Calculated properties

r2SCAN+rVV10 predicts that CrI$_6$Mn$_2$ (C2/m) ((001) biaxial strain, ε = +0.5%) has a mean atomic volume of 33.7 Å³ per atom. r2SCAN+rVV10 predicts that Ba$_2$CoNZn (P4/mmm) has a density of states within about 0.2 eV of the Fermi energy of 0.536 states/eV per atom. TPSS gives PbFCl-type BaBrF a m$_e$* of 0.51 m_e. mTASK gives OSe$_3$Te (P1) (+4.5% strain along [010], no Poisson relaxation) a calculated E$_g$^dir of 1.909 eV. MACE-MPA-0 (machine-learned potential) predicts that GeRh$_2$SiSr (I4mm) has a mean atomic volume of 19.0 Å³ per atom. PBEsol predicts that CuNiY (Pmma) has a formation energy from the elements of -0.31 eV per atom. PET-OMAD-S (machine-learned potential) gives Ba2Ag4CuGe3 (P-4m2) (+1.5% biaxial strain in the (001) plane) a ΔE vs. the undeformed cell of 1.652 meV per atom and an average of the two in-plane principal stresses (tension taken as positive) of 0.863 GPa. N12 gives cesium vanadium trichloride (P6$_3$/mmc) ((0001) biaxial strain, ε = +1%) (remark: doubtful: the run may have ended in a false, metastable or unconverged electronic or spin state) a net magnetization of 0.45 μB/atom.